[one-shot HSE06 on r2SCAN+rVV10 orbitals and geometries] substrate-free Hf0.5Zr0.5O2 film with a thickness of 4 cation layers, cut parallel to the (010) plane of the polar Pca21 crystal, polarization along c, alternating Hf and Zr planes, 2 O per 27 Å² cell on each surface replaced by 2 F each (remark: not checked against measurements; it may have no barrier to the lower form; only metastable): surface energy σ (mean of both faces, relative to the crystal and free HF and H2O at 0 K) = -0.88 J m⁻², total energy referenced to the monoclinic (P21/c) bulk crystal and isolated HF and H2O at T = 0 K = -299.2 meV per cation, reaction energy ΔEr of the pristine film with HF, releasing H2O, per O replaced by 2 F (negative if favourable) = -2.235 eV, IE shift vs. bare film (from bulk Ev, avg. of both faces) = 1.21 eV
[r2SCAN meta-GGA] a-InGaZnO (In:Ga:Zn = 1:3:2) with one O atom replaced by N, charge +1, as N bonded to an O, with O bonded to Ga at 1.94 Å, In at 2.37 Å, and N bonded to Zn at 1.89 Å, Ga at 1.91 Å, Zn at 2.09 Å (remark: a learned potential made the glass): length of the O–N bond = 1.542 angstrom, highest local vibrational mode frequency of the defect (harmonic, frozen host) = 766 cm^-1, Bader charge on that O atom = -0.93 e, Bader charge on that N atom = -0.92 e
[r2SCAN with HSE06 band edges + a polaron self-interaction correction] bixbyite In2O3, point defect Pd_In, 8a site, 6-fold coordinated by O, average neighbour distance 2.18 Å, at the chemical potentials giving the lowest formation energy, μ_Pd = -0.08 eV and μ_In = -2.98 eV referenced to the elements (remark: not checked against measurements): defect formation energy at the valence band maximum (q = 0) = 0.55 eV
[rev-vdW-DF2] Mo(CO) adsorbed on the Si-terminated Mo3Si(110) surface (remark: this method missed its lab check): ΔE_form (ref. Mo(s), CH4(g), H2O(g), H2(g)) = 2.15 eV
[rev-vdW-DF2] tetrakis(dimethylamido)hafnium adsorbed on bare Ti(0001), molecular adsorption, coverage 0.84 nm⁻² (remark: the same calculation in r2SCAN+rVV10 missed its lab check; the program warned about an electronic state; may include a change of the slab's magnetic state; at best metastable, as a reacted form is lower in r2SCAN+rVV10): E_ads (negative for stable adsorption) = -3.37 eV
[DD-RSH-CAM] zinc-blende SiC, point defect N_i (remark: a lower state may be missing; this method missed its lab check): max. stable charge state q = 2 e
[scalar-relativistic Hartree-Fock] hydrogen–lutetium neutral-atom pair in isolation, ΔE = E_pair − ΣE_atom, lowest electronic state identified (remark: not checked against measurements): pair potential V(r) at r = 0.7 Å = 42.07 eV, pair potential V(r) at r = 0.8 Å = 25.90 eV, pair potential V(r) at r = 0.9 Å = 16.30 eV, pair potential V(r) at r = 1 Å = 10.20 eV, pair potential V(r) at r = 1.1 Å = 6.107 eV, pair potential V(r) at r = 1.2 Å = 3.251 eV
[r2SCAN meta-GGA] GaAs (space group F-43m), ordered alloy formed by replacing 1 out of every 8 Ga atoms with Be, neutral Ga7BeAs8 supercell, space group F-43m, uniaxial tension along [111], all other stress components relaxed: transverse strain ε⊥ orthogonal to [1-10] and the load under an applied tensile strain of 13.1% = -1.9 %, transverse strain ε⊥ orthogonal to [1-10] and the load under an applied tensile strain of 13.7% = -1.9 %, transverse strain ε⊥ orthogonal to [1-10] and the load under an applied tensile strain of 15% = -1.9 %, transverse strain ε⊥ orthogonal to [1-10] and the load under an applied tensile strain of 17.5% = -1.9 %